Simulation summary

Crystal	Symmetry	Functional	Result
D1a WNi4	-	WC	density of states within about 0.4 eV of the Fermi level 1.013 states/eV per atom
Ta4WMo intermetallic	Amm2, orthorhombic	EAM (force field)	transverse speed of sound in a polycrystal 2.298 km/s; elastic Debye temperature 297.2 K